Formula & Case & Theory & Remark & Distance from the projectile to the nearest atom at 1.2 fs [Å] & Distance from the projectile to the nearest atom at 7.1 fs [Å] & Distance from the projectile to the nearest atom at 13 fs [Å] & Distance from the projectile to the nearest atom at 19 fs [Å] & Distance from the projectile to the nearest atom at 25.2 fs [Å] & Distance from the projectile to the nearest atom at 31.6 fs [Å] \\
\hline
Si(100)-(2×1), with one Br on each dimer atom & one impact of a neutral 25 eV Ar atom, incident along the normal, on a line that passes 0.53 Å from Si 2.5 Å below the top and 1.39 Å from Si 3.8 Å below the top, slab at 0 K, depths below the host's highest atom, negative above it & r2SCAN molecular dynamics & one trajectory, not a mean & 3.88 & 3.39 & 2.96 & 2.63 & 2.45 & 2.48 \\